Simulation summary

TaAsTe in Immm | PET-MAD-S 1.6 (machine-learned potential) | bulk modulus 96 GPa